Computed values

Compound  Case  Theory  Remark  Result
amorphous In-Ga-Zn oxide (In:Ga:Zn = 2:2:1)  Zn atom (bonded to 4 O; 3.61 Å from the defect) at interstitial H (charge -1; as a hydroxyl; nearest metals Ga at 2.3 Å, In at 2.4 Å, In at 2.4 Å, Zn at 2.5 Å and Ga at 2.5 Å)  DFT-r2SCAN  such values missed their lab check; a learned potential made the glass; it may ionize in a larger cell; metals trap two of the electrons, and in HSE06 such forms are almost never as stable as charge +1  ⁶⁷Zn quadrupolar coupling constant C_Q 12.0 MHz; electric field gradient asymmetry parameter 0.38
clean NiAl(110)  C atom (bonded to H, 2 C and Hf; one of 5 alike) of intact adsorbed HfCp(NMe2)3, adsorbed at a surface density of 1.08 × 10¹⁴ per cm²  RPBE ΔSCF on r2SCAN+rVV10 geometries  not checked against measurements; the hole is probably overscreened in this small cell; a charge-transfer final state, so the main line may lie higher  core-level C 1s binding-energy shift (relative to C bonded to H, 2 C and Hf in gaseous HfCp(NMe2)3, after adding the adsorbate-free surface's work function) 0.16 eV
H–Si(100)(2×1) with one Si–H bond per dimer atom  gain peak (mostly the C-H stretch of CH2 bonded to C and N) in the infrared difference spectrum (after less before, reacting groups only, field normal to the surface, 20 cm-1 line width) of the step Si-H* + Hf(NEtMe)4 → Si-Hf(NEtMe)3* + HNEtMe, 1.2 nm² surface cell  r2SCAN+rVV10  not checked against measurements; this method's intensities are noisy on Si and Ge, and weak ones by twofold or more; the product may have lower forms  IR intensity gained per cell (single-line equivalent at equal height) 52 km/mol
reaction Ru(cymene)* + O* → Ru(cyclo[C(CH(CH3)2)CHCHC(CH2)CHCH])* + OH* on Ru(0001)  cymene: p-cymene  harmonic transition-state theory on RPBE//rev-vdW-DF2  no saddle, and the path may rise further  log₁₀(k1/s⁻¹), forward step, per site with θ = 1 for each adsorbed reactant, T = 200 °C -2.0; log₁₀(k1/s⁻¹), forward step, per site with θ = 1 for each adsorbed reactant, T = 300 °C 0.5; log₁₀(k1/s⁻¹), forward step, per site with θ = 1 for each adsorbed reactant, T = 400 °C 2.3; log10 of the reverse rate constant in s⁻¹ at 300 °C, per site at unit coverages 11.2